Computed values

Compound	Symmetry	Case	Functional	Remark	Result
slab model of the monoclinic Hf0.5Zr0.5O2 (001) surface (P21/c, free-standing, 6 cation layers)	-	Hf and Zr in alternate planes, at -3% biaxial strain, bare	one-shot HSE06 on r2SCAN+rVV10 orbitals and geometries	not checked against measurements; the k-mesh can miss a band edge	ionization energy (IE) on the side with the higher vacuum energy 8.41 eV; lower of the two faces' vacuum levels minus the valence band edge energy 8.30 eV; higher-vacuum-level-side electron affinity 3.18 eV; electron affinity of the surface with the lower vacuum level 3.07 eV; theoretical energy band gap (counting any surface states) 5.23 eV
Al(EtCp)(CH3)2 adsorbed on Al/Ni-terminated NiAl(110)	-	-	detailed balance with unit sticking on optB88-vdW//rev-vdW-DF2	the same calculation in rev-vdW-DF2 missed its lab check on binding energies	log10(kd/s⁻¹) for desorption at 200 °C 8.0; log10(kd/s⁻¹) for desorption at 300 °C 10.1; log10(kd/s⁻¹) for desorption at 400 °C 11.4
H/GaN(0001), with the reaction site excluded from the H coverage	-	reaction GaCH3(g) + NH2* → NH(GaH(CH3))* (insertion in a surface bond) at a surface Ga atom, H on three top atoms in four, a neighbouring Ga bears H, 1.05 nm² cell	r2SCAN+rVV10	the surface rearranged as it relaxed	ΔZPE‡ (transition state minus adsorbed state) -0.17 eV; ZPE(TS) − ZPE(separated reactants) -0.06 eV; ZPE shift of the initial-state adsorption energy (before reaction) 0.10 eV; zero-point vibrational energy (ZPVE) correction to the reaction energy of the product relative to the separated reactants -0.03 eV
the gas-phase dissociation SeF6 → SeF5 + F	-	-	r2SCAN-D4//ωB97X-D3(BJ)	not checked against measurements	bond dissociation energy D_0 3.55 eV
O2 interstitial in amorphous In-Zn oxide with a cation ratio of In:Zn = 2:1	-	mean over sites beside voids	HISS	a learned potential made the glass; not checked against measurements, and a related check on crystals missed	(0/2-) transition level below the conduction band 0.94 eV; (0/1-) acceptor level below the conduction band 1.17 eV; (1-/2-) double acceptor level below the conduction band 0.70 eV
Li2Pt	P6/mmm	r2SCAN structure	r2SCAN+SOC + Boltzmann transport with a constant relaxation time	the same calculation in r2SCAN missed its lab check on Hall coefficients for a constant mean free path; the lattice has imaginary phonons at 295 K in one or more functionals; a component's sign depends on the scattering that is assumed; so anisotropic that a polycrystal's value can lie far from the mean	weak-field ordinary Hall coefficient at 295 K with the magnetic field along the a axis -1.23 ×10⁻¹⁰ m³/C; low-field ordinary Hall coeff. (295 K, B ∥ c, n-type negative) 1.52 ×10⁻¹⁰ m³/C; ordinary RH at 295 K (low-field limit, directional average, negative if electron-like) -0.313 ×10⁻¹⁰ m³/C
tellurium impurity at the CSL Σ9 (221)[1-10] symmetric tilt boundary in fcc copper	-	substituting on the most compressed Cu site, one solute atom per 0.77 nm²	r²SCAN	this method missed its lab check	impurity segregation energy with respect to the substitutional position in bulk Cu (negative = attractive) 0.14 eV
α-quartz SiO2	P3221	B on Si's site next to P on Si's site, charge +1, C1 symmetry, local vibrational mode: the 2nd highest of 2, in a phonon gap	HSE06 at r2SCAN's lattice	its lab check passed, but had no case like this	mode frequency (harmonic) 1020 cm-1
ligand exchange [Au(H2O)2]⁺ + NH3 → [Au(NH3)(H2O)]⁺ + H2O in water	-	-	PBE0-D3(BJ)/SMD//B3LYP-D4 with no outer waters	the same calculation in ωB97M-V/SMD missed its lab check; the method's mean absolute error on like measurements is 8.8 log units	log10 of the association constant at 25 °C 16.7
trigonal YOF	-	lanthanum atom occupying an yttrium lattice site	r²SCAN	-	number of unpaired electrons per defect of charge +3 1; number of unpaired electrons per defect of charge +2 0.0; number of unpaired electrons per defect of charge +1 1; number of unpaired electrons per defect of charge 0 0.0; number of unpaired electrons per defect of charge -1 1
reaction Ru(C2H5)Cp(CO)2* + O* → Ru(C2H4)Cp(CO)2* + OH* on Ru(10-15)	-	-	harmonic transition-state theory on optB88-vdW//rev-vdW-DF2	the same calculation in rev-vdW-DF2 missed its lab check on barriers	log10 k_fwd (s⁻¹ per site, unit coverages) at 200 °C -9.3; log10 k_fwd (s⁻¹ per site, unit coverages) at 300 °C -5.5; log10 k_fwd (s⁻¹ per site, unit coverages) at 400 °C -2.9; base-10 logarithm of the per-site reverse rate constant in s⁻¹ at 300 °C and unit coverages -14.5
rhenium film strained to the in-plane lattice constant of bare MgO(100)	-	-	r2SCAN+rVV10	this method missed its lab check on wetting	formation energy per atom of monolayer 1 relative to the unstrained bulk metal (negative = wetting) 4.22 eV; energy change per atom on transferring metal from its unstrained bulk to monolayer 2 -1.56 eV; energy change per atom on transferring metal from its unstrained bulk to monolayer 3 1.12 eV; formation energy of the first monolayer per unit area, from the bulk metal and the bare substrate 7.69 J m⁻²; average energy per atom to desorb the whole first monolayer as free atoms 3.74 eV
theta-Al2O3	-	aluminum–oxygen divacancy, charge -2, spin 1/2, on the Al site with 4 O at a mean 1.77 Å and the O site with 3 Al at a mean 1.83 Å, about Cs symmetry, nucleus: O with 3 Al at 1.75 to 1.85 Å, 1.85 Å from the atom with the most spin, mean of 2 alike	r2SCAN on HSE06 geometries	-	¹⁷O NQCC 3.93 MHz; site spin magnetisation (Voronoi-cell integration) 0.033 electrons
gas-phase reaction TiEt4 + HF → TiEt3F + C2H6	-	-	transition-state theory on ωB97M(2)//ωB97M-V	not checked against measurements; the reactants first form a complex; the barrier from the reactants' complex may be much higher	log10(k_obs/s⁻¹) under pseudo-first-order conditions, 100 Pa co-reactant, 200 °C 3.0; log10(k_obs/s⁻¹) under pseudo-first-order conditions, 100 Pa co-reactant, 300 °C 2.8; log10(k_obs/s⁻¹) under pseudo-first-order conditions, 100 Pa co-reactant, 400 °C 2.7
clean (100) surface of NiO	-	reaction Ni* + 2 CH3COOH(g) → Ni vacancy holding 2 H + Ni(CH3COO)2(g) at a top Ni atom (originally bonded to 5 O), 1.38 nm² cell	r2SCAN+rVV10	this method missed its lab check on which materials etch; a structure isn't fully relaxed; another spin state is close in energy	overall ΔE per removed atom 0.85 eV
HfO2(-111) (monoclinic, hydroxylated, 2.3 terminal OH nm⁻² + 2.3 bridging OH nm⁻²)	-	N atom (in C9H17HfN2; bonded to 2 C and Hf, and to Hf of the surface; one of 2 alike) of the adsorbed product of the step O-H* + HfCp(NMe2)3 → O-Hf(C5H5)(NMe2)2* + HNMe2, coverage 0.76 per nm²	HSE06 ΔSCF on r2SCAN+rVV10 geometries	its lab check passed, but had no case like this; the product may have lower forms	N 1s BE (vs. E_vac of the adsorbate-free surface, one-point calibration to experiment) 403.16 eV
HCl on Ge(100)(2×1) with a single OH and a single H on each dimer, the OH groups aligned on one side of the row	-	coverage 0.78 per nm², intact	r2SCAN+rVV10	at best metastable, as a reacted form is lower in r2SCAN+rVV10	Bader net charge on the adsorbed molecule or its fragments -0.07 e; change in vacuum level on adsorption 0.09 eV
CH3CH on the Ru/Si-terminated CsCl-type RuSi(110) surface	-	-	r2SCAN+rVV10//rev-vdW-DF2	the same calculation in rev-vdW-DF2 missed its lab check	E_form using CH4 gas and H2 gas as references 1.96 eV
protonolysis reaction SiF4(g) + HCl(g) → SiClF3(g) + HF(g)	-	-	transition-state theory with Eckart tunneling on r2SCAN-D4//ωB97X-D3(BJ)	the same calculation in ωB97M-V missed its lab check on rates	log10(k∞/cm³ molecule⁻¹ s⁻¹) at 100 °C -32.3; log10(k∞/cm³ molecule⁻¹ s⁻¹) at 200 °C -28.2; log10(k∞/cm³ molecule⁻¹ s⁻¹) at 300 °C -25.4; log10(k∞/cm³ molecule⁻¹ s⁻¹) at 400 °C -23.4
O-site vacancy in an amorphous InGaZnO4 model cooled at 270 K/ps	-	168-atom sample no. 7, Fermi level at the conduction band minimum, against ½O2	HSE06 (relaxed in HSE06)	a learned potential made the glass; not checked against measurements	formation energy E^f[X^q] of the lowest-energy site, q = 0 2.52 eV
vacancy-compensated Ca-doped Pca2₁ ZrO2, Ca on 3.12% of cation sites and vacancies on 1.56% of O sites	-	(111) film at +1% biaxial strain, one quasi-random Zr31CaO63 cell, uniform polarization reversal with oxygen crossing the cation planes, through Pbcm	r2SCAN+rVV10	-	average volume per cation in the transition-state structure 33.85 Å^3; theoretical energy band gap (at the transition state) 3.81 eV
cubic NiSi2	Fm-3m	random substitution of silicon by germanium, 2.9 per 100 lattice sites, or 4% of the Si sites	LDA on PBEsol geometries	-	Fermi-level DOS per atom 0.32 states/(eV atom)
La on Ru's site in a stack of amorphous HfO2 between Ru(0001) electrodes	-	1.0 Å from the electrode's outer plane at interface 1, at a site bonded to 1 Hf + 9 Ru, 10.5×10¹³ per cm²	HSE06	one site in one model; the defect moves or rebonds away from this site; run without spin	atoms-in-molecules (AIM) net charge on the lanthanum atom 1.51 e
wurtzite CoO(0001) with 5.7 bridging OH per nm² (a model of native cobalt oxide)	-	inhibitor layer of pyridine (bound by pyridine → pyridine*), 1.40 nm² cell	HSE06-D3(BJ)//r2SCAN+rVV10	r2SCAN+rVV10 missed its lab check on layers' densities and losses; this layer may not form	θ_sat, until sites run out or further molecules gain over 0.5 eV less than the first 2.8 molecules per nm²
bixbyite In2O3	Ia-3	ruthenium atom occupying an indium lattice site, in its lowest form at each charge	r²SCAN	the supercell may bias an open shell's anisotropy; not checked against measurements	lowest principal value of the elastic dipole tensor for q = +2, EF = E_VBM (positive = expansive) -5.4 eV; intermediate principal double-force moment of the defect (elastic dipole, positive = expansive), charge +2, Fermi level at the top of the valence band -5.4 eV; largest principal elastic dipole component, q = +2, Fermi level referenced to and set at the VBM (positive sign for lattice dilation) -1.5 eV
gaseous AlHF	-	name: fluorohydridoaluminium	r2SCAN-D4//ωB97X-D3(BJ)	not checked against measurements	vertical IE 8.66 eV; electron affinity (vertical) 0.86 eV; adiabatic electron affinity Eea 1.14 eV; vertical detachment energy (VDE) of the anion 1.36 eV
intermediate in the aqueous cleavage of the Si-Si bond of Si(SiH3)2(OH)-SiH3 (a cluster model of silicon) by HF with H3O⁺	-	3 further explicit waters, etchant at 1 mol/L, its parts already together, associative path; at this point: adduct	ωB97M-V/SMD//B3LYP-D4	-	Si-Si Wiberg bond order (bond to the leaving group) 0.84; IAO charge on the central Si atom 0.68 e; partial charge on the leaving silicon from intrinsic atomic orbital analysis 0.19 e; Si-F WBO (newly formed bond) 0.32
bare NiSi(010), in the setting Pnma, whose b is the shortest axis	-	surface Ni atom (bonded to 4 Si, and to C and Zn of the adsorbate; 0.3 Å above the adsorbate-free surface's top heavy atom) beside intact adsorbed ZnMe2, coverage 0.89 per nm²	r2SCAN on r2SCAN+rVV10 geometries	the thin slab distorts; the surface is metastable, as it has a lower form; at best metastable, as a reacted form is lower	ground-state partial charge on Ni from Bader analysis -0.27 e; Ni Bader charge (core-hole state, incl. hole charge) 0.07 e
the reaction (CH3)3CN* → CH3C(CH3)N* + CH3* on Si-terminated hexagonal MoSi2(10-11)	-	-	r2SCAN+rVV10//rev-vdW-DF2	not checked against measurements	reaction energy for separately adsorbed reactants and products -0.41 eV
SiH3(NiPr2) precursor or gas species adsorbed on hydroxylated anatase TiO2(001), terminal OH site density 4.7/nm²	-	coverage 0.78 per nm², intact	ωB97M-V//r2SCAN+rVV10	not checked against measurements; the real surface's reconstruction is left out	adsorption energy E_ads (negative = exothermic) -0.82 eV
monoclinic Al7BN8	Cm	sodium at an interstitial site, an ordered alloy	r2SCAN with HSE06 band edges	a lower state may be missing; the carriers may be the host's own; such peaks were too low in GaN	luminescence peak if a centre of charge 0 captures a hole radiatively 2.39 eV
β-Si3N4 (0001) facet functionalized with NH2 at 6.0/nm² and NH at 6.0/nm²	-	C atom (in C2F3O2, which has no bond to the surface; bonded to 2 O and C) of reacted CF3COOH (split into C2F3O2 (with no bond to the surface) and H (on N)), coverage 0.67 per nm²	r2SCAN on r2SCAN+rVV10 geometries	other products may be lower	ground-state partial charge on C from Bader analysis 1.83 e